Crystal, Symmetry, Case, Method, Result
rubidium tungsten oxide Rb2W2O7, "P-1, no. 2", F_O defect, the study of a defect in HSE06 (with r²SCAN's lattice and size correction), HSE06 dopant donor ionization energy EC − ED 2.03 eV; defect acceptor ionization energy EA − EV calculated with HSE06 4.70 eV; depth of the deepest CTL from the closest band edge (HSE06 hybrid functional) 2.03 eV
Sc2PS, "R-3m, no. 166", -, r²SCAN, formation enthalpy -1.97 eV/atom
Nb-Hg-Zn compound NbHgZn6, "Fm-3m, no. 225", -, r²SCAN+rVV10, V/N 15.6 A^3/atom
Ba7AgGa5Se15, P31c, -, r²SCAN+rVV10, calculated density 5.32 g/cm3; formation energy ΔEcp relative to the most competing phases 0 meV/atom; cohesive energy 4.24 eV/atom
Ta2CCl, R-3m, -, r²SCAN, bulk modulus K 74 GPa
Li10Sr5Ge4SiO20, P1, -, HSE06, computed VBM–CBM gap 5.95 eV
Ta6Nb4O22BrF3, "P1, no. 1", -, r²SCAN+D4, formation enthalpy -2.96 eV/atom
bismuth platinum oxide Bi2PtO4, "P4/ncc, no. 130", (001) surface, r²SCAN, specific surface energy 0.51 J m⁻²